DFT results

formula & system & method & remark & C-O distance in the transition state (breaking bond) [Å] & magnitude of the transition state's imaginary frequency (rigid slab) [cm-1] & net Bader charge on the adsorbate in the transition state [e] & zero-point correction to the forward barrier [eV] \\
\hline
CH2OH* dissociating to CH2* + OH* on Al/Cu-terminated θ-CuAl2 (101) & - & rev-vdW-DF2 & - & 2.15 & 275 & -0.89 & -0.11 \\
HCOOH(ads) → HCO(ads) + OH(ads) on Ir(111) at an acac precoverage of 3.1 nm⁻² & 1.61 nm² cell, acac: acetylacetonate & rev-vdW-DF2 & the layer has a lower arrangement that the search missed; counts from the reactant's rearranged layer; the top may be too high, as its layer is in a higher form than the reactant's; the search may have missed a lower arrangement of the layer & 1.85 & 252 & -0.68 & -0.04 \\